{"compound": "NaYSSe", "space_group": "R3m", "method": "PBEsol", "heat of formation [eV per atom]": -1.8}
{"compound": "BeGaAlTe4", "space_group": "I-4", "system": "(001)-plane biaxial strain: -0.8%", "method": "PBEsol", "minimum optical phonon frequency ω_min at the Γ point (imaginary modes negative) [1/cm]": 65.45}
{"compound": "Nb2VZn", "space_group": "P4/mmm", "method": "r²SCAN+rVV10", "heat of formation [eV per atom]": 0.0}
{"compound": "LiTa3O8", "space_group": "Cm", "method": "r²SCAN+D3(BJ)-ATM", "conduction-band effective mass [m₀]": 2.36}
{"compound": "ZrTi2Ru", "space_group": "P4/mmm", "method": "PBEsol", "heat of formation [eV per atom]": -0.4}
{"compound": "ordered Cs0.5Rb0.5LiZnO2", "space_group": "C222", "method": "DSH", "calculated smallest direct gap [eV]": 5.813}
{"compound": "ZrAuPdAl", "space_group": "F-43m", "method": "r²SCAN+SOC", "V/N [Å^3/atom]": 17}
{"compound": "Li2CdF6", "space_group": "Fm-3m", "method": "r²SCAN", "minimum optical phonon frequency ω_min at the Γ point (imaginary modes negative) [1/cm]": -223.7}
{"compound": "LiCaRuGa3", "space_group": "R3m", "system": "+1.5% biaxial strain in the (0001) plane", "method": "r²SCAN", "calculated VBM–CBM gap [eV]": 0.0}
{"compound": "Au2ZnSiTe4", "space_group": "I-4", "method": "HSE06", "V/N [Å^3/atom]": 29}
{"compound": "ordered MgS0.25Se0.75", "space_group": "Cm", "method": "r²SCAN", "minimum optical phonon frequency ω_min at the Γ point (imaginary modes negative) [1/cm]": 63.45}
{"compound": "K2GeH6", "space_group": "P-3m1", "method": "PET-OMat-S+D3(BJ) (machine-learned potential)", "V/N [Å^3/atom]": 12}
{"compound": "NaGaH", "space_group": "R-3m", "method": "PBEsol", "remark": "doubtful", "minimum optical phonon frequency ω_min at the Γ point (imaginary modes negative) [1/cm]": 125.4}
{"compound": "YSc2InN4", "space_group": "Pmmm", "system": "(010)-plane biaxial strain: +2.25%", "method": "HSE06", "calculated smallest direct gap [eV]": 1.721}
{"compound": "Sc3AlO", "space_group": "Pmmm", "system": "cell parameters taken from Sc3InO", "method": "rev-vdW-DF2", "average DOS within approximately ±0.2 eV of the Fermi level [states/eV per atom]": 0.596}
{"compound": "Cs2SiCl5I", "space_group": "I4mm", "method": "PBEsol+D3", "conduction-band effective mass [m₀]": 0.56}
{"compound": "TaAs", "space_group": "I41md", "method": "HSE06", "minimum optical phonon frequency ω_min at the Γ point (imaginary modes negative) [1/cm]": 127.9}
{"compound": "In2GaAs2Sb", "space_group": "P-3m1", "method": "PET-MAD-S 1.6 (machine-learned potential)", "compression modulus [GPa]": 62}
{"compound": "VCo3S4", "space_group": "P-43m", "method": "r²SCAN", "theoretical density [g/cm3]": 4.459, "mean nearest-neighbor separation [angstrom]": 2.200, "unit-cell parameter a [angstrom]": 5.099, "average distance from the S site to its 4 nearest neighbors [angstrom]": 2.203}
{"compound": "Si5Ge", "space_group": "P3m1", "method": "PBEsol", "highest Gamma-point phonon wavenumber of the calculated cell [1/cm]": 497.3}
{"compound": "Ba2SrS3", "space_group": "Immm", "method": "PBEsol", "compression modulus [GPa]": 48}
{"compound": "TaW3Mo4", "space_group": "Pmmm", "system": "on the lattice of TaNb3Mo4", "method": "HSE12s", "calculated VBM–CBM gap [eV]": 0.0}
{"compound": "Mg2OsRuO8", "space_group": "P2", "method": "r²SCAN", "Ru–neighbour distance averaged over the 6 closest atoms [angstrom]": 1.954, "Os–neighbour distance averaged over the 6 closest atoms [angstrom]": 1.887}
{"compound": "CaMg2WO6", "space_group": "R3", "method": "vdW-DF2", "calculated VBM–CBM gap [eV]": 3.1}